Simulation summary

tetragonal La2Y2Ge2O (space group I4/mmm, no. 139), Cl replacing O (Cl_O), 1 of 5 replaced | MACE-MPA-0 (machine-learned potential) | ΔE_sub: 4.59 eV